* AgSb2F12 (P-1): r2SCAN+rVV10 mass per unit volume 4.69 g/cm³, energy relative to competing phases -17 meV per atom, cohesive energy per atom 3.56 eV per atom
* HfSiTe (P4/nmm): r2SCAN+rVV10 mass per unit volume 8.35 g/cm³, energy relative to competing phases -23 meV per atom, cohesive energy per atom 5.48 eV per atom, density of states at the Fermi energy 0.21 per eV per atom; vs expt.: density 8.47 g/cm³ (calculated from lattice parameters)
* BaY4Si5O17 (P21/m): r2SCAN mass per unit volume 4.16 g/cm³, energy relative to competing phases 0 meV per atom, cohesive energy per atom 6.81 eV per atom
* V5GaC2 (Immm): r2SCAN mass per unit volume 6.39 g/cm³, energy relative to competing phases 48 meV per atom, cohesive energy per atom 5.66 eV per atom, density of states at the Fermi energy 0.39 per eV per atom
* ZrTi16Fe15 (Fm-3m): r2SCAN mass per unit volume 6.31 g/cm³, energy relative to competing phases 68 meV per atom, cohesive energy per atom 4.85 eV per atom, density of states at the Fermi energy 0.56 per eV per atom
* MnAl2Si (P63/mmc): r2SCAN+rVV10 mass per unit volume 4.19 g/cm³, energy relative to competing phases 60 meV per atom, cohesive energy per atom 4.14 eV per atom, density of states at the Fermi energy 0.31 per eV per atom
* Ni3Te2 (P21/m): r2SCAN mass per unit volume 8.27 g/cm³, energy relative to competing phases 13 meV per atom, cohesive energy per atom 3.85 eV per atom, density of states at the Fermi energy 0.74 per eV per atom
* ScTiO (P4/nmm): r2SCAN+rVV10 mass per unit volume 4.55 g/cm³, energy relative to competing phases 17 meV per atom, cohesive energy per atom 6.15 eV per atom, density of states at the Fermi energy 0.61 per eV per atom
* V2Os3Al (P4/mmm): r2SCAN mass per unit volume 14.35 g/cm³, energy relative to competing phases 14 meV per atom, cohesive energy per atom 6.70 eV per atom, density of states at the Fermi energy 0.60 per eV per atom
* Zr3Ga3Al (Cmcm): r2SCAN mass per unit volume 6.39 g/cm³, energy relative to competing phases 87 meV per atom, cohesive energy per atom 4.77 eV per atom, density of states at the Fermi energy 0.52 per eV per atom
* K2CuCl5 (Pnma): r2SCAN+rVV10 mass per unit volume 2.72 g/cm³, energy relative to competing phases 26 meV per atom, cohesive energy per atom 3.04 eV per atom
* B20 PtGa: r2SCAN mass per unit volume 14.78 g/cm³, energy relative to competing phases 32 meV per atom, cohesive energy per atom 4.94 eV per atom, density of states at the Fermi energy 0.21 per eV per atom
* Co8Si15P (F-43m), no spin: r2SCAN mass per unit volume 5.13 g/cm³, cohesive energy per atom 5.03 eV per atom, density of states at the Fermi energy 0.309 per eV per atom
* Si3Te4 (R-3m): r2SCAN+rVV10 mass per unit volume 5.53 g/cm³, energy relative to competing phases 189 meV per atom, cohesive energy per atom 3.38 eV per atom, density of states at the Fermi energy 0.42 per eV per atom
* Ca2InCl5 (Cmcm): r2SCAN+rVV10 mass per unit volume 2.71 g/cm³, energy relative to competing phases 33 meV per atom, cohesive energy per atom 4.01 eV per atom
* La4N3 (R-3m): rev-vdW-DF2 mass per unit volume 6.58 g/cm³, energy relative to competing phases -9 meV per atom, density of states at the Fermi energy 0.50 per eV per atom
* SrAlGeH (P3m1): r2SCAN mass per unit volume 4.02 g/cm³, energy relative to competing phases -60 meV per atom, cohesive energy per atom 3.51 eV per atom
* CuC32N8F16 (P-1): r2SCAN mass per unit volume 2.01 g/cm³, energy relative to competing phases 268 meV per atom, cohesive energy per atom 5.71 eV per atom
* HfTi2C3 (P-3m1): r2SCAN mass per unit volume 7.85 g/cm³, energy relative to competing phases 43 meV per atom, cohesive energy per atom 7.40 eV per atom, density of states at the Fermi energy 0.13 per eV per atom
* ZnInAsSe (R3m): r2SCAN+rVV10 mass per unit volume 5.44 g/cm³, energy relative to competing phases 49 meV per atom, cohesive energy per atom 3.07 eV per atom
* bixbyite Lu2O3: SCAN mass per unit volume 9.52 g/cm³; vs expt.: density 9.42 g/cm³ (bcc)
* Sr2YNbO6 (P21/c): r2SCAN mass per unit volume 5.34 g/cm³, energy relative to competing phases -34 meV per atom, cohesive energy per atom 6.51 eV per atom
* ordered Ge0.5Si0.5O2 (I-4): r2SCAN mass per unit volume 2.97 g/cm³, energy relative to competing phases 52 meV per atom
* Na3BiNi2O6 (C2/m): r2SCAN mass per unit volume 6.04 g/cm³, energy relative to competing phases -11 meV per atom, cohesive energy per atom 4.09 eV per atom